DFT-PBEsol gives neutral Cu on the Pd site in Cu2Pd in I4/mmm, no. 139 (Pd-rich limit, 27-atom supercell) an E_f of 0.5 eV.
DFT-PBEsol gives a neutral missing Ti atom in Pt5TiP in P4/mmm, no. 123 (pure-element reservoirs, 28-atom supercell) an E_f of 2.6 eV.
DFT-PBEsol predicts that neutral Al on the Co site in AlCoTi2 in I4/mmm, no. 139 (pure-element reservoirs, 32-atom supercell) has an E_f of 0.9 eV.
MACE-MPA-0 (machine-learned potential) predicts that a neutral missing Au atom (site 4 of 5) in CuAg3Au12 in P4/mmm, no. 123 (pure-element reservoirs, 32-atom supercell) has an E_f of 0.6 eV.